Computed values

Calculations on Ba2TeS (Pmmn) with r2SCAN+rVV10 yield a gap slope with pressure of -52.1 meV/GPa, a calculated gap slope with log volume of 1.98 eV, a calculated least direct gap slope with log volume of 1.98 eV and a hydrostatic bulk modulus of 38.0 GPa.
Calculations on HfZrO4 (P-4m2) with DFT-r2SCAN yield an electron density of states mass of 1.1 m_e, an effective density of conduction states at 300 K of 2.9e+19 per cm³, a distance to the next conduction band of 0.23 eV, a hole mass of 1.9 m_e, a hole density of states mass of 9.8 m_e and an effective density of valence states at 300 K of 7.7e+20 per cm³.
Calculations on NH$_4$Li(NH$_3$)$_4$PNH$_2$S$_3$·NH$_3$ (No. 2) with DFT-HSE06 yield a calculated band gap of 4.5 eV.
Calculations on HfTi3O8 (P-1) with r2SCAN+SOC yield a valence spin splitting of 0.00 meV, a valence spin splitting coefficient α of 0.00 eV Å, a conduction spin splitting of 0.00 meV and a conduction spin splitting coefficient α of 0.00 eV Å.
With DFT-r2SCAN, we obtain for LaNi$_6$Cu$_6$ intermetallic (No. 71) a permittivity at 633 nm (ε1) of -3.9 and a permittivity at 633 nm (ε2) of 20.
Calculations on Y4RuPd2 (R-3m) with DFT-r2SCAN yield an electrons per atom (filled shells, Y 4d) of 2.0, a band centre from the Fermi level (filled shells, Y 4d) of -2.02 eV, an electrons per atom (filled shells, Ru 4d) of 7.6, a band centre from the Fermi level (filled shells, Ru 4d) of -1.68 eV, an electrons per atom (filled shells, Pd 4d) of 9.2 and a band centre from the Fermi level (filled shells, Pd 4d) of -3.62 eV.
With DFT-r2SCAN, we obtain for BaPtZn$_2$ intermetallic (No. 63) a colour CIELAB (L*) of 80, a colour CIELAB (a*) of 0.00, a colour CIELAB (b*) of 12 and a colour CIELAB (C*) of 12.
With DFT-r2SCAN, we obtain for La$_5$Ni$_2$Au intermetallic (No. 140) an electrons per atom (filled shells, La 5d) of 2.3, a band centre from the Fermi level (filled shells, La 5d) of -1.55 eV, an electrons per atom (filled shells, La 4f) of 0.2, a band centre from the Fermi level (filled shells, La 4f) of -1.32 eV, an electrons per atom (filled shells, Ni 3d) of 8.8 and a band centre from the Fermi level (filled shells, Ni 3d) of -1.96 eV.
With DFT-HSE06, we obtain for Rb3La2YSe6 (C2/m) a calculated least direct gap of 3.22 eV, a calculated band gap with spin-orbit coupling of 2.78 eV and a calculated least direct gap with spin-orbit coupling of 3.19 eV.
With DFT-HSE06, we obtain for ordered Cd$_{0.5}$Zn$_{0.5}$Cl$_2$ (No. 12) a calculated least direct gap of 5.33 eV and a calculated band gap with spin-orbit coupling of 5.23 eV.
With r2SCAN+rVV10, we obtain for C10H8N2O4S (P-1) an electron density of states mass of 9.5 m_e, an effective density of conduction states at 300 K of 7.4e+20 per cm³, a distance to the next conduction band of 0.00 eV, a hole mass of 45 m_e, a hole density of states mass of 22 m_e and an effective density of valence states at 300 K of 2.6e+21 per cm³.
With r2SCAN+rVV10, we obtain for BI$_3$ (No. 176) a field gradient Vzz (B) of 2.13 ×10²¹ V/m², a field gradient's asymmetry (B) of 0.00, a quadrupole coupling size (B) of 2.09 MHz, a highest NQR line (B) of 1.04 MHz, a field gradient Vzz (I) of 69.4 ×10²¹ V/m² and a field gradient's asymmetry (I) of 0.48.
Calculations on PrAg2Si2 (I4/mmm) with DFT-r2SCAN yield a nearest neighbours (Si–Si) of 2.33 Å, a nearest neighbours (Ag–Si) of 2.60 Å and a nearest neighbours (Pr–Si) of 3.23 Å.
Calculations on Cu$_3$Ga$_7$ intermetallic (No. 229) with DFT-r2SCAN yield an absorption of a small sphere in water (400 to 700 nm) of 7.1 μm²/μm³ and an absorption of a small sphere in water (700 to 1350 nm) of 1.7 μm²/μm³.
With DFT-r2SCAN, we obtain for Ag3VO4 (C2/c) a bulk modulus of 71 GPa.
Calculations on Sc4Fe7Ge6 (Im-3m) with DFT-r2SCAN yield an interband ε2 (0.5 eV) of 66, an interband ε2 (0.75 eV) of 47, an interband ε2 (1 eV) of 42, an interband ε2 (1.25 eV) of 36, an interband ε2 (1.5 eV) of 22 and an interband ε2 (2 eV) of 18.
With DFT-r2SCAN, we obtain for ZrIr$_7$ intermetallic (No. 225) an electrons per atom (filled shells, Zr 4d) of 3.1, a band centre from the Fermi level (filled shells, Zr 4d) of -3.94 eV, an electrons per atom (filled shells, Ir 5d) of 7.9 and a band centre from the Fermi level (filled shells, Ir 5d) of -3.64 eV.
Calculations on palladium indium antimonide (Pd$_3$InSb$_8$) (No. 148) with r2SCAN+rVV10 yield a states at Fermi level with spin-orbit coupling of 0.44 per eV per atom.
Calculations on Rb$_3$AuBrCl (No. 11) with r2SCAN+rVV10 yield a quadrupole coupling size (Cl) of 1.57 MHz and a highest NQR line (Cl) of 0.872 MHz.
Calculations on cesium vanadium oxide (Cs$_2$V$_4$O$_9$) (No. 122) with r2SCAN+U yield a hole mass (in the ab plane) of 13 m_e.
Calculations on ZrNi$_6$Zn$_6$ intermetallic (No. 71) with DFT-r2SCAN yield a states at the Fermi level of 0.48 per eV per atom.
Calculations on calcium palladium silicide (Ca$_2$PdSi) (No. 160) with r2SCAN+rVV10 yield an absorption of a small sphere in water (400 to 700 nm) of 44 μm²/μm³ and an absorption of a small sphere in water (700 to 1350 nm) of 7.2 μm²/μm³.
With DFT-r2SCAN, we obtain for platinum indium antimonide (Pt$_2$InSb) (No. 57) a calculated band gap of 0.0 eV.
Calculations on KHgTlTe (F-43m) with r2SCAN+rVV10 shifted to the HSE06 gap yield a refractive index at long wavelengths of 3.28, an electronic permittivity of 10.8, a refractive index at 589 nm of 4.55, an onset of direct absorption at 1 per μm of 1.65 eV, a calculated onset above band gap of 0.00 eV and an onset of direct absorption at 10 per μm of 1.85 eV.